Formula, Space group, Method, Harmonic average of the effective mass of holes over crystal directions [mₑ], Shear modulus (VRH average) [GPa], Aggregate Young's modulus Y (VRH) [GPa], Elastic modulus C11 [GPa], Elastic modulus C12 [GPa]
Li2RbPS4, "I-42m, tetragonal", SOGGA, 2.023, 15.12, 39.03, 57.92, 30.50